Calculated properties

PBE0-D3(BJ) predicts that the gas-phase reaction Ga(NEt2) → GaH + EtN=CHMe (remark: not checked against measurements) has a 298 K reaction enthalpy of 164.5 kJ mol⁻¹ and a reaction entropy at 298 K and 1 bar of 161 J/(mol K).
PBE0-D3(BJ)//ωB97X-D3(BJ) predicts that the insertion MoO$_{2}$F$_{2}$(g) + SiH$_{2}$(g) → MoO$_{2}$(SiH$_{2}$F)F(g) (remark: the same calculation in ωB97M-V missed its lab check on transition metals' reaction enthalpies; a species has a lower, rearranged form) has a ΔH$_{r}$(T = 298 K) of -243.6 kJ mol⁻¹.